Computed values

When interstitial F at the metastable form of the coincidence interface of Al-terminated θ-CuAl2(001) with N-terminated WC-type TaN(0001) (one solute atom per 1.08 nm², matched at 3:15 surface cells, rotated by 15°, TaN strained by 0.1% and -3.7%) is calculated with PBEsol (remark: the same calculation in r2SCAN missed its lab check; an idealized interface, with no sites tried inside the TaN; the clean interface may be only metastable; a lower structure may exist; the fracture surfaces are metastable; a lower, rearranged form on a fracture surface isn't counted; the conductor would break within itself first), the ΔW$_{sep}$ per solute atom (Rice-Wang), solute on the TaN fracture surface, negative for embrittlement is -1.50 eV. We ran RPBE on indium at the Σ11 (332)[1-10] symmetric tilt boundary of body-centered cubic Mo (one solute atom per 0.93 nm²) (remark: only its sign in r2SCAN was checked against measurements) and found that its free-surface minus interface segregation energy per solute atom (Rice-Wang, negative = embrittling), with the solute at its as-cleaved surface site is -1.12 eV. When Ta-doped Σ3 (111)[1-10] symmetric tilt grain boundary of fcc Cu (one solute atom per 0.66 nm²) is calculated with PBEsol (remark: only its sign in r2SCAN was checked against measurements), the Rice-Wang change in work of separation per solute atom, solute at its most stable site on either fracture surface (negative if embrittling) is -0.03 eV. When W at the Ru(0001)/TiN(001) coincidence interface (one solute atom per 1.01 nm², matched at 16:11 surface cells, rotated by 4.3°, TiN strained by 3.1% and -0.2%) is calculated with RPBE (remark: the same calculation in r2SCAN missed its lab check; an idealized interface, with no sites tried inside the TiN), the change in Griffith work of interfacial separation per solute atom (Rice-Wang, negative if embrittling), solute on the ruthenium fracture surface is -0.06 eV. We ran RPBE on interstitial O at the coincidence interface of B20 CoSi(001) with bcc Ta(110) (one solute atom per 1.15 nm², matched at 6:15 surface cells, rotated by 1°, Ta strained by 2.7% and -3.2%) (remark: the same calculation in r2SCAN missed its lab check; an idealized interface, with no sites tried inside the Ta; the interface was relaxed in a higher electronic state; the host has moments that may be an artifact; the conductor would break within itself first) and found that its change in Griffith work of interfacial separation per solute atom (Rice-Wang, negative if embrittling), solute on the tantalum fracture surface is -1.33 eV. When interstitial B at the Σ11 (113)[1-10] STGB in CaF2-type NiSi$_2$ (one solute atom per 0.72 nm²) is calculated with r2SCAN (remark: not checked against measurements), the free-surface minus interface segregation energy per solute atom (Rice-Wang, negative = embrittling), with the solute at its as-cleaved surface site is 0.82 eV, the change in work of separation per unit area (solute left in its as-cleaved position) is 0.18 J/m² and the E$_{FS}$^seg (interstitial site in bulk NiSi$_2$, solute unmoved by the cleavage, negative = binding) is -2.37 eV. When interstitial H at the Σ3 (112)[1-10] symmetric tilt grain boundary in fluorite CoSi2 (one solute atom per 1.04 nm²) is calculated with r2SCAN (remark: not checked against measurements; the fracture surfaces are metastable), the Rice-Wang change in work of separation per solute atom, solute at its most stable site on either fracture surface (negative if embrittling) is -1.07 eV, the segregation-induced change in ideal work of fracture per unit area, solute at its most stable site on either fracture surface is -0.17 J/m² and the ΔE$_{seg}$,surf vs interstitial site in bulk CoSi$_2$, most stable site on either fracture surface, negative if bound is -1.53 eV. We ran r2SCAN on N at the Ir(111)/Ti(0001) coincidence interface (one solute atom per 1.02 nm², matched at 16:13 surface cells, rotated by 13.9°, Ti strained by 2.7% and 2.7%) (remark: this method missed its lab check; an idealized interface, with no sites tried inside the Ti; the interface's composition is only metastable; a lower structure may exist; the conductor would break within itself first) and found that its change in Griffith work of interfacial separation per solute atom (Rice-Wang, negative if embrittling), solute on the titanium fracture surface is -0.99 eV and its change in ideal work of separation per area, solute remaining on the Ti surface is -0.15 J/m². When S substituting for Ti at the metastable form of the coincidence interface of C54 TiSi2(001) with N-terminated wurtzite AlN(000-1) (one solute atom per 0.79 nm², matched at 4:9 surface cells, rotated by 0.1°, AlN strained by 2.5% and 1.9%, with a the shortest axis and c the longest) is calculated with PBEsol (remark: the same calculation in r2SCAN missed its lab check; an idealized interface, with no sites tried inside the AlN; the clean interface may be only metastable; the fracture surfaces are metastable; the conductor would break within itself first), the ΔW$_{sep}$ per solute atom (Rice-Wang), solute on the TiSi$_2$ fracture surface, negative for embrittlement is -1.22 eV. We ran RPBE on hydrogen incorporated interstitially at the coincidence phase boundary between (110)-oriented RuAl and (0001)-oriented titanium (one solute atom per 1.26 nm², matched at 10:18 surface cells, rotated by 5.3°, Ti strained by -2.2% and -4.2%) (remark: the same calculation in r2SCAN missed its lab check; an idealized interface, with no sites tried inside the Ti; the conductor would break within itself first) and found that its ΔW$_{sep}$ per solute atom (Rice-Wang), solute on the RuAl fracture surface, negative for embrittlement is -0.28 eV. We ran PBEsol on interfacial Al in the Rh(111)/Ti-TiN(111) coincidence interface (Ti-terminated TiN) (one solute atom per 1.00 nm², matched at 16:13 surface cells, rotated by 13.9°, TiN strained by -0.4% and -0.4%) (remark: the same calculation in r2SCAN missed its lab check; an idealized interface, with no sites tried inside the TiN; the conductor would break within itself first) and found that its ΔW$_{sep}$ per solute atom (Rice-Wang), solute on the TiN fracture surface, negative for embrittlement is 1.89 eV. We ran PBEsol on B segregated to the coincidence interface between Ru(0001) and N-terminated TaN(0001) in the WC structure (one solute atom per 1.01 nm², matched at 16:13 surface cells, rotated by 13.9°, TaN strained by 2.2% and 2.2%) (remark: the same calculation in r2SCAN missed its lab check; an idealized interface, with no sites tried inside the TaN; the fracture surfaces are metastable) and found that its ΔW$_{sep}$ per solute atom (Rice-Wang), solute on the TaN fracture surface, negative for embrittlement is -1.81 eV.